optB88-vdW//rev-vdW-DF2 predicts that the reaction CH3CH(CH2)NC* + O* → CH3C(CH2)NC* + OH* on Ni(111) (remark: not checked against measurements) has a reaction energy for separately adsorbed reactants and products of 0.01 eV. r2SCAN predicts that the point defect C(O) in β-gallium sesquioxide (C2/m, monoclinic) (4i lattice site, nearest-neighbour shell of 3 Ga atoms, mean separation 1.87 Å) has a nearest-neighbor C-O distance (charge state +1) of 1.44 Å, an off-center displacement of C (charge state +1) of 0.73 Å, a nearest-neighbor C-O distance (charge state 0) of 1.57 Å, an off-center displacement of C (charge state 0) of 0.60 Å, a nearest-neighbor C-Ga distance (charge state -1) of 1.87 Å and an off-center displacement of C (charge state -1) of 0.07 Å.